Computed values

Crystal & Symmetry & System & Method & Remark & E_vac − EF [eV] \\
\hline
MoFePtNi & - & (100) film, about 7 Å thick, with Ru for the outermost Fe & PBEsol & - & 4.9 \\
(100)-oriented tetragonal In3Y4Mg surface & I4/mmm & 13.1 Å film & PBEsol & - & 3.8 \\
(11-20)-oriented hexagonal IrRu3 surface & P-6m2 & 8.1 Å film & HSE06 & - & 4.5 \\
(110)-oriented monoclinic AgTeSe4 surface & P2/c & 7.9 Å film & HISS & - & 5.5 \\
Y5InSe4 & I4/m & (110) surface, 12.9 Å film & BLYP & - & 2.4 \\
(010)-oriented monoclinic Mo6TaTi2 surface & C2/m & 13.2 Å film & optB88-vdW & - & 4.4 \\
Y3Ca & - & slab model of the (0001) surface, about 11 Å thick ({0001} on the underlying hexagonal axes), with Sr for the outermost Ca & HSE06 & - & 3.1 \\
SrRh2As2 & P21/c & (001) surface, 4.2 Å film & PBEsol & - & 4.6 \\
(101)-oriented tetragonal IrO2 surface & P42/mnm & 7.7 Å film & HSE06 & - & 5.4 \\
CoCu5Al4 & C2/m & (010) surface, 5.9 Å film & HSE06 & doubtful & 4.5 \\
(010)-oriented orthorhombic Cu3AsSe4 surface & Pmn21 & 13.4 Å film & LDA & - & 5.4 \\
(010)-oriented monoclinic CuP4 surface & P21/c & 9.7 Å film & HSE06 & - & 5.2 \\
SrBa & - & slab model of the (10-10) surface, about 11 Å thick, with Eu for the outermost Ba & HSE06 & - & 2.6 \\
(101)-oriented tetragonal MgCa4Sr surface & P4/mmm & 11.6 Å film & HSE12s & - & 2.8 \\
Nb2WSi2 & P4/mbm & (100) surface, 9.8 Å film & WC & - & 4.2 \\
Cu6La2Sr & - & slab model of the (10-10) surface, about 13 Å thick ({11-20} on the underlying hexagonal axes) & HSE06 & - & 3.1 \\
(110)-oriented tetragonal Pt2YCa surface & P4/mmm & 4.9 Å film & vdW-DF-C09 & - & 2.6 \\
(001)-oriented monoclinic Ba4TeI4 surface & C2/m & 10.3 Å film & BLYP & - & 1.7 \\
(010)-oriented monoclinic PtZr2Ge surface & P21/m & 5.9 Å film & r²SCAN+SOC & - & 3.7 \\
Ti2ZnAl & P4/mmm & (110) surface, 7.9 Å film & PBEsol & - & 4.0 \\
(10-11)-oriented rhombohedral In4AuNi2 surface & R-3m & 7.2 Å film & HSE06 & - & 4.0 \\
(110)-oriented cubic InRh2Fe surface & Fm-3m & 8.7 Å film & PBEsol & - & 4.6 \\
(100)-oriented tetragonal CuBa2N2 surface & I4/mmm & 8.0 Å film & r²SCAN+SOC & - & 1.7 \\
(110)-oriented cubic IrRuZrSc surface & F-43m & 9.1 Å film & optB88-vdW & - & 4.4 \\